Simulation summary

- La2RuZn16 [R3m]: r2SCAN states at the Fermi level per eV per atom of its element (La 5d) 1.07, states at the Fermi level per eV per atom of its element (La 4f) 0.10, states at the Fermi level per eV per atom of its element (Ru 4d) 1.10, states at the Fermi level per eV per atom of its element (Zn 3d) 0.010
- La9Rh4Ir2 intermetallic [P-3c1]: r2SCAN states at the Fermi level per eV per atom of its element (La 5d) 0.48, states at the Fermi level per eV per atom of its element (La 4f) 0.052, states at the Fermi level per eV per atom of its element (Rh 4d) 0.13, states at the Fermi level per eV per atom of its element (Ir 5d) 0.12
- Sc4SbPSe2 [P2/m]: r2SCAN states at the Fermi level per eV per atom of its element (Sc 3d) 0.79, states at the Fermi level per eV per atom of its element (Sb 5s) 0.004, states at the Fermi level per eV per atom of its element (Sb 5p) 0.098, states at the Fermi level per eV per atom of its element (P 3p) 0.052, states at the Fermi level per eV per atom of its element (Se 4p) 0.072
- Ta3B4 [Immm]: r2SCAN states at the Fermi level per eV per atom of its element (Ta 5d) 0.46, states at the Fermi level per eV per atom of its element (B 2p) 0.070